DFT results

* SrTe$_{2}$O$_{6}$ (space group No. 149): hybrid DFT (HSE06) calculated E$_{g}$^dir 3.76 eV, calculated E$_{gap}$ with SO coupling 3.19 eV, calculated E$_{g}$^dir (with SOC) 3.58 eV
* C$_{12}$H$_{10}$Cd$_{2}$N$_{16}$ (space group No. 2): r2SCAN+rVV10 shifted to the HSE06 gap calculated E$_{onset}$ − E$_{g}$ 0.02 eV, lowest photon energy with direct absorption coefficient α$_{dir}$ ≥ 10 μm⁻¹ 3.03 eV, optical absorption coefficient for vertical transitions at a wavelength of 589 nm 0.00 per μm, η$_{max}$ of an ideal 0.5 μm thick solar cell (direct transitions only) 10.4 %